First-principles data

## T-phase (P42/nmc) ZrO$_2$ (100) film with 8 layers of metal ions and vacuum on both sides, indexed on a 3.6 × 3.6 × 5.2 Å cell, with 3 × (O replaced by NH) on each face per 37 Å² cell
r2SCAN+rVV10 results
remark: not checked against measurements; it may have no barrier to the lower form; sensitive to the arrangement of H; only metastable
cation layer 7 effective coordination number (layers numbered from the higher-vacuum-level side): 6.6
cation layer 8 effective coordination number (layers numbered from the higher-vacuum-level side): 5.5

## (111)[1-10] symmetric tilt grain boundary in θ-CuAl2
LAK + Landauer transport results
remark: the same calculation in r2SCAN missed its lab check on pure metals' clean boundaries; may include another fault beside the boundary; a lower structure may exist
ASR (area-specific resistance): 0.873 fΩ m²
mean electron reflection probability: 45.4 %
Landauer–Büttiker conductance per unit area: 0.5194 ×10¹⁵ S/m²

## AlAs, H at the As position, neutral, H relaxed off the site, like an interstitial beside a vacancy, 1e20 defects/cm³
HSE06 (partly with r2SCAN force constants) + T-matrix and Boltzmann transport results
remark: the same calculation in r2SCAN missed its lab check
lattice thermal conductivity κ$_L$ at 300 K for a boundary mean free path of 20 nm: 6.22 W/m·K
lattice thermal conductivity κ$_L$ at 300 K for a boundary mean free path of 100 nm: 11.3 W/m·K
lattice thermal conductivity κ$_L$ at 300 K for a boundary mean free path of 1000 nm: 18.2 W/m·K

## InAs:Si (F-43m, N_Si = 6.6×10²⁰ cm⁻³, 3.7% of In sites), periodic array of neutral dopants, at the undoped r2SCAN+rVV10 lattice, no spin-orbit coupling
r²SCAN results
remark: not checked against measurements
ratio of free-electron concentration to dopant concentration: 1

## wurtzite GaN alloyed with Mg and Mo at 25% and 8.33% of the cation sites, respectively, stress-free, one quasi-random Ga32Mg12Mo4N48 cell, single domain
HSE06 results
remark: not checked against measurements
stiffness matrix element C11: 268 GPa
stiffness matrix element C12: 106 GPa
stiffness matrix element C13: 89 GPa
stiffness matrix element C33: 274 GPa
stiffness matrix element C44: 76 GPa

## the gas-phase dissociation Zr(OMe)4(NH3) → Zr(OMe)3(NH3) + OCH3
ωB97M-V//ωB97X-D3(BJ) results
remark: not checked against measurements
bond cleavage energy at 0 K: 4.82 eV

## aqueous-phase rupture of the Si–O linkage by H$_3$PO$_4$ in SiF$_3$-OAs(OH)$_2$ (a cluster mimicking oxide doped with arsenic), 3 further explicit waters, etchant at 1 mol/L, associative path
LC-ωPBE-D3(BJ)/SMD//B3LYP-D4 results
remark: this method missed its lab check
Gibbs free energy barrier at 25 °C (largest rise from the reactants or any preceding minimum): 43.4 kJ mol⁻¹
base-10 logarithm of the per-bond Eyring rate in s⁻¹ at 25 °C and an etchant concentration of 1 mol L⁻¹: 5.2

## bare Co(0001), reaction Hf(NMe2)4 → C8H23HfN4* + H* (by C-H scission; Hf(NMe2)4 = tetrakis(dimethylamido)hafnium) at a full inhibitor layer of butanethiol (bound by BuSH → C4H9S* + ½ H2; 6.1 per nm²), less one molecule per cell,, 1.47 nm² cell, gas at 10 Pa
transition-state theory on rev-vdW-DF2//r2SCAN+rVV10 results
remark: not checked against measurements; a surface atom is drawn up, over an unknown barrier; from a constrained structure, not a true saddle; with estimated vibrations
Arrhenius parameter E$_a$ for the rate constant from the adsorbed state at 250 °C: 3.70 eV
log k (base 10, k in s⁻¹) for the surface reaction from the adsorbed state at 250 °C: -25.8
log10 of the reaction probability at 250 °C: -41.3

## bare CoSi2(111), ending in a Si-Co-Si trilayer, surface Co atom (bonded to H and 7 Si; 0.6 Å below the adsorbate-free surface's top heavy atom) beside reacted SiH2(NHtBu)2 (split into C8H21N2Si (on Co and Si) and H (on Co and Si)), coverage 0.91 per nm²
PBEsol ΔSCF on r2SCAN+rVV10 geometries results
remark: its lab check passed, but had no case like this; other products may be lower
XPS chemical shift of Co 2p3/2 from the substrate component: -0.06 eV

## C [Fd-3m], C primary knock-on atom (PKA), bonded to 4 C, 184-atom cell at 0 K, kicked along [0.69 1 -0.38], 54° from pointing at a bonded neighbour, on a line that passes 0.8 Å from the C atom 4.3 Å ahead, one trajectory after a recoil of 46.9 eV
r²SCAN results
remark: not checked against measurements
trajectory maximum of E$_{pot}$ − E$_{pot}$(perfect crystal): 37.88 eV

## amorphous In-Ga-Zn-O (In:Ga:Zn = 2:1:1), O atom (bonded to 1 In, 1 Ga and 1 Zn; 3.27 Å from the defect) at interstitial H (charge -1; as H on metal; nearest metals Ga at 1.6 Å, In at 2.1 Å, Ga at 2.9 Å, Ga at 3.3 Å and Ga at 3.7 Å)
LAK on r2SCAN geometries results
remark: such values missed their lab check; a learned potential made the glass; usually not the lowest form at this charge; includes a lasting rearrangement of the glass
oxygen-17 quadrupolar coupling C_Q: 5.54 MHz

## wurtzite GaN with La on 16.7% of the cation sites, (0001) film at -3% biaxial strain, one quasi-random Ga40La8N48 cell
PBEsol results
remark: not checked against measurements
static relative permittivity ε$_r$ normal to c at constant strain: 12.99
static k value along c at fixed strain: 14.91

## NbS$_3$-HP [P2$_1$/m], r2SCAN structure, axes b < a < c
PBEsol results
remark: without dispersion, so weakly bound layers or chains may lie too far apart
average Fermi velocity: 4.57 ×10⁵ m/s

## elementary step NbF$_5$* + SiH$_3$* → NbF$_4$* + SiH$_3$F* on Si-terminated NbSi$_2$(10-12)
harmonic transition-state theory on rev-vdW-DF2 results
remark: this method missed its lab check on barriers; the saddle is only one stage's, and another may be higher; a lower path, on which other bonds change too, may exist; DFT didn't follow the whole path
log10 k$_{fwd}$ (s⁻¹ per site, unit coverages) at 200 °C: 4.2
log10 k$_{fwd}$ (s⁻¹ per site, unit coverages) at 300 °C: 5.7
log10 k$_{fwd}$ (s⁻¹ per site, unit coverages) at 400 °C: 6.9
300 °C reverse rate constant per site at unit coverages, log10(k/s⁻¹): -0.3

## InGaZnO$_4$ (amorphous, quench rate = 3 K/ps), O atom (bonded to 1 In, 1 Ga and 2 Zn; 2.85 Å from the defect) at an O vacancy (charge +2; the missing O was bonded to 3 Ga; nearest metals Ga at 1.7 Å, Ga at 2.1 Å, Ga at 2.7 Å, Ga at 2.7 Å and In at 3.3 Å)
LAK on r2SCAN geometries results
remark: such values missed their lab check; a learned potential made the glass; includes a lasting rearrangement of the glass
oxygen-17 quadrupolar coupling C_Q: -2.50 MHz

## Pt(CH3)(cod) adsorbed on Si-terminated PtSi(011) (axes b < a < c), cod: 1,5-cyclooctadiene
rev-vdW-DF2 results
shortest Pt–Si bond length between adsorbate and surface: 2.33 angstrom
nearest-neighbor distance from adsorbate Pt to surface Pt: 2.88 angstrom
shortest C–Si bond length between adsorbate and surface: 1.93 angstrom
maximum Pt-C bond length within the adsorbate: 2.31 angstrom
length of the longest C-C bond within the adsorbed species: 1.55 angstrom

## tetragonal (P42/nmc) ZrO$_2$ co-doped with 12.5 at.% Gd and 12.5 at.% Nb (cation basis), stress-free, one quasi-random Zr24Gd4Nb4O64 cell
r²SCAN results
remark: not checked against measurements
mean optical dielectric constant: 5.07

## (010) 180° DW in polar Pca21-phase Hf$_{0.5}$Zr$_{0.5}$O$_2$, with the tetragonal pattern reversed and the polar layers shifted by half a cell, cations ordered in planes that alternate along c, at +1% biaxial strain across the polar axis
PBEsol results
remark: not checked against measurements
domain wall formation energy per unit area: 362 mJ/m²
domain-wall migration barrier for a one-step shift of the whole wall, with O staying in its cation tetrahedron: 264.3 mJ/m²
ΔP across the domain wall with O confined to its cation tetrahedron: 101.8 μC cm⁻²

## CH$_3$NH* dissociation into CH$_3$* and NH* on Rh(111)
rev-vdW-DF2 results
remark: not checked against measurements
energy change of the surface reaction, each species adsorbed on its own: -0.25 eV

## one Ne atom on free-standing monolayer 1H-WSe2 with two Se vacancies, one in each face and as close as they can be
transition-state theory on HSE06-D3(BJ) on r2SCAN+rVV10 geometries results
remark: not checked against measurements; bonds of the sheet break open; new bonds form within the sheet; rough, by a factor of ten or more; no tunnelling
base-10 logarithm of the membrane-crossing rate per opening in s⁻¹ from the gas phase at 1 bar and 25 °C: -73.1
base-10 logarithm of the membrane-crossing rate per opening in s⁻¹ from the gas phase at 1 bar and 400 °C: -28.7

## gas-phase ion-pair formation e⁻ + GaMe2 → GaMe⁺ + CH3⁻ + e⁻
ωB97M-V//ωB97X-D3(BJ) results
remark: not checked against measurements
thermochemical reaction threshold ΔE(0 K): 9.13 eV

## diffusion of the Al self-interstitial along the coincidence interface of IrAl(110) with Ta-terminated WC-type TaN(0001), matched at 9:16 surface cells, rotated by 5.9°, TaN strained by -0.4% and -4.2%
PBEsol results
remark: the same calculation in r2SCAN missed its lab check; an idealized interface
[001] migration barrier: 1.67 eV
[1-10] migration barrier: 1.67 eV
migration barrier along the easiest direction, referenced to bulk: 1.17 eV
migration barrier in the easiest direction minus the bulk's, plus the segregation energy: -2.82 eV

## bare C54-TiSi2(001), MoO2Cl2 adsorbed on a full inhibitor layer of butanethiol (bound by BuSH → C4H9S* + H*; 5.1 per nm²), less one molecule per cell,, 1.57 nm² cell
transition-state theory on r2SCAN+rVV10 results
remark: not checked against measurements; the slab has a lower form; with estimated vibrations
activation energy for molecular desorption from the Arrhenius equation at 400 °C: 2.04 eV
log10 of the pre-exponential for desorption of the adsorbed molecule without reaction, in s⁻¹, at 400 °C: 17.9
log10 k$_{des}$ (k$_{des}$ in s⁻¹) for desorption of the intact molecule at 250 °C: -1.8
log10 k$_{des}$ (k$_{des}$ in s⁻¹) for desorption of the intact molecule at 400 °C: 2.6
log10 k$_{des}$ (k$_{des}$ in s⁻¹) for desorption of the intact molecule at 550 °C: 5.4

## O(ads) on the Al-terminated (110) face of Al$_3$Ti, the most weakly bound atom of an adsorbed layer of 10.0 O atoms/nm² (7 per cell), with the others left on the surface, most stable site
rev-vdW-DF2 results
remark: the layer reconstructs the surface, and other reconstructions may be lower; metastable, as a structure with one of the layer's atoms under the surface lies lower
lowest of the three O normal-mode frequencies in a rigid host: 325 cm⁻¹
frequency ν of the second stiffest of the three localized O modes with the host held fixed: 418 cm⁻¹
O local vibrational mode (LVM) frequency, highest of three, host frozen: 617 cm⁻¹